- La<sub>2</sub>CaSi<sub>2</sub> (P4/mbm): r2SCAN N(E) within ~0.4 eV of E<sub>F</sub> 0.443 states/eV per atom
- Al<sub>4</sub>InAu<sub>3</sub>Ca<sub>2</sub> (P-4m2), Cd<sub>In</sub> center, 1 out of 4: WC N(E) within ~0.4 eV of E<sub>F</sub> 0.415 states/eV per atom